Calculated properties

formula; system; method; remark; Bader charge of Mo (ground state) [e]; Bader charge of Mo (with the core hole, counting its charge) [e]
bare Mo(110); "surface Mo atom (bonded to H and 10 Mo; level with the adsorbate-free surface's top heavy atom; one of 2 alike) beside the adsorbed product of the step Ti(NMe2)3* → Ti(NMe2)2* + NMe2* (earlier: Ti(NMe2)4 dissociates at its bond to NMe2), coverage 0.89 per nm²"; r2SCAN on r2SCAN+rVV10 geometries; the product may have lower forms; 0.00; -0.43